DFT results

Within HSE06 ΔSCF on r2SCAN geometries, a Ga-on-Sb antisite paired with the H interstitial in GaSb (charge -1, atom: Sb with 4 Ga at 2.64 to 2.68 Å, 4.0 Å from the defect) (remark: such values missed their lab check, which had only other elements; one k-point can split like atoms by about 0.3 eV) is found to have a core-level Sb 3d binding-energy shift (relative to the perfect crystal) of -0.30 eV.